Simulation summary

Q: What does r²SCAN+rVV10 give for a surface Si atom (bonded to 4 O; 3.3 Å below the surface's top heavy atom; one of 4 alike) of α-cristobalite SiO2(101) with 4.9 OCH3 per nm²?
A: The d_min(Si–O) is 1.61 angstrom and the longest Si–O bond length is 1.62 angstrom.

Task: estimate the ωB97M-V//ωB97X-D3(BJ) result for the gas-phase dissociative electron attachment e⁻ + AsH2(OtBu) → AsH(OtBu)⁻ + H (remark: not checked against measurements).
Answer: 0 K thermochemical limit for the reaction 1.86 eV

Q: What does rev-vdW-DF2//r²SCAN+rVV10 give for the reaction C5H13O2Si* + H2 → C5H14O2Si + H* at a full inhibitor layer of trimethoxy(propyl)silane (bound by Si(nPr)(OMe)3 + H* → SiC5H13O2* + CH4O; 1.6 per nm²) on amorphous Ta2O5 with 4.7×10¹⁴ OH/cm² (1.27 nm² cell) (remark: r2SCAN+rVV10 missed its lab check on layers' densities and losses; one patch of a glass that a learned potential made; the slab has a lower form)?
A: The transition-state energy relative to the adsorbed state is 2.32 eV, the transition-state energy relative to the separated reactants is 2.26 eV, the reaction energy before product desorption, relative to the separated reactants is 1.26 eV, the ΔE_rxn (separated reactants → separated products) is 2.32 eV and the desorption energy E_des of the gas-phase product is 1.06 eV.

Q: What does r²SCAN+rVV10 give for pentakis(dimethylamido)tantalum adsorbed on a full inhibitor layer of acetic acid (bound by AcOH → C2H3O2* + ½ H2; 7.4 per nm²), less one molecule per cell, on clean (110) facet of W (1.48 nm² cell) (remark: not checked against measurements)?
A: The energy of molecular adsorption, with negative values meaning bound is -0.61 eV.

Q: What does r²SCAN+rVV10 give for a surface Ga atom (bonded to 4 O, and to N of the adsorbate; 0.6 Å below the adsorbate-free surface's top heavy atom) beside intact adsorbed Ta(NMe2)5 on a-InGaZnO4 with OH coverage of 6.9 nm⁻² (coverage 0.86 per nm²) (remark: one small patch, and a learned potential made the glass; the surface is metastable, as it has a lower form; at best metastable, as a reacted form is lower)?
A: The d_min(Ga–O) is 1.89 angstrom, the longest Ga–O bond length is 1.99 angstrom and the interatomic distance of the Ga-N bond (substrate to adsorbate) is 2.05 angstrom.

Q: What does ωB97X-D3(BJ) give for the reactant complex of the gas-phase ligand exchange Ni(acac)2 + AlCl3 → Ni(acac)Cl + Al(acac)Cl2 (triplet; acac: acetylacetonate) (remark: a ground state's spin is unsure)?
A: The entropy relative to the separated reactants at 298 K and 1 bar is -183.3 J/(mol K).

Q: What does B3LYP-D4/C-PCM give for Si–O bond cleavage in the low-k organosilicate cluster model Si(CH3)(OH)2–OSiH3 by HF with HCl in aqueous solution (3 further explicit waters, etchant at 1 mol/L, its parts already together, associative path) (remark: this method missed its lab check)?
A: The Gibbs free energy at 25 °C of the upper point relative to the lower point (points taken from the ωB97M-V barrier) is 66.2 kJ/mol.

Q: What does r²SCAN+rVV10 give for the etch reaction CuCl2(s) + 2 H2(g) → CuH2(g) + 2 HCl(g) of bulk CuCl2 in C2/m?
A: The ΔE_overall per atom removed is 4.55 eV.

Q: What does r²SCAN+rVV10//rev-vdW-DF2 give for the surface reaction CHCHCHCHCCHO(ads) + O(ads) → CCHCHCHCCHO(ads) + OH(ads) on Ir(211) (remark: not checked against measurements)?
A: The energy change of the surface reaction, each species adsorbed on its own is 0.33 eV.

Q: What does transition-state theory on optB88-vdW//r²SCAN+rVV10 give for the reaction N-H* + RuCpEt(CO)2 → N-RuEt(CO)2* + CpH (RuCpEt(CO)2 = dicarbonyl(cyclopentadienyl)(ethyl)ruthenium) on amorphous Si3N4 with surface densities of 4.3 NH2 and 4.3 NH per nm² (1.16 nm² cell, gas at 10 Pa) (remark: r2SCAN+rVV10 missed its lab check on sticking probabilities; a higher saddle may lie on the way; its edge-sharing tetrahedra may be unusually reactive; one patch of a glass that a learned potential made; the slab has a lower form)?
A: The Arrhenius activation energy of the surface reaction starting from the adsorbed state at 250 °C is 1.42 eV, the log10 of the surface reaction rate constant relative to the adsorbed state, k in s⁻¹, T = 250 °C is -1.6, the log10 of the rate constant of the reverse reaction in s⁻¹ at 250 °C is 8.6 and the log10 of the reactive sticking coefficient at 250 °C is -11.4.

Q: What does ωB97M-V//ωB97X-D3(BJ) give for the gas-phase dissociation ZrH2Cl2⁻ → ZrH2Cl + Cl⁻ (remark: not checked against measurements; a structure keeps a stray imaginary mode)?
A: The reaction energy for dissociation at 0 K is 3.05 eV.

Task: estimate the r²SCAN+rVV10 result for the reaction 1/2 Cl2(g) → Cl(surface) on TaN(100) slab (cubic polymorph), initially bare, with Cl surface coverage of 5.2 atoms per square nanometre (0.77 nm² cell) (remark: not checked against measurements; r2SCAN+rVV10's magnetism here may be an artefact; the starting surface has a lower form).
Answer: mean reaction energy between zero coverage and this coverage -3.01 eV and mean reaction energy between 2.6 nm⁻² and this coverage -2.94 eV

Q: What does PBEsol at r²SCAN's lattice give for Ga on Ge's site next to interstitial H in rutile GeO2 in P42/mnm (charge 0, C1 symmetry)?
A: The length of the defect's H-O bond is 1.008 angstrom and the H···O distance from the defect H atom to the nearest acceptor it points toward is 1.862 angstrom.

Task: estimate the r²SCAN + transition-state theory with a kT/h prefactor result for host O atom near the interface of a-SiO2 on a-InGaZnO4 (2.2 Å into the amorphous InGaZnO4 from interface 2, total charge +1, reaction: O-H → H on another O, sought towards the channel's middle) (remark: one path at one site in one model; the products have a lower arrangement; not checked against measurements).
Answer: base-10 logarithm of the reverse rate constant (s⁻¹) including zero-point energy at 125 °C 9.0 and base-10 logarithm of the reverse rate constant (s⁻¹) including zero-point energy at 400 °C 10.8

Q: What does scalar-relativistic r²SCAN give for an isolated B⁰–Si⁰ atom pair (lowest electronic state found, the interaction energy over the bare nuclei's repulsion) (remark: not checked against measurements)?
A: The Coulomb screening function at an internuclear distance of 0.3 Å is 0.236, the Coulomb screening function at an internuclear distance of 0.35 Å is 0.195, the Coulomb screening function at an internuclear distance of 0.4 Å is 0.160, the Coulomb screening function at an internuclear distance of 0.45 Å is 0.131, the Coulomb screening function at an internuclear distance of 0.5 Å is 0.108 and the Coulomb screening function at an internuclear distance of 0.6 Å is 0.0751.

Q: What does harmonic transition-state theory on RPBE//rev-vdW-DF2 give for the reaction Al(N(CH3)2)Cl* → AlCl* + N(CH3)2* on Al-terminated θ-CuAl2(001) (remark: the surface itself rearranges)?
A: The log10(k_f/s⁻¹) at 200 °C is 4.2, the log10(k_f/s⁻¹) at 300 °C is 5.9 and the log10(k_f/s⁻¹) at 400 °C is 7.1.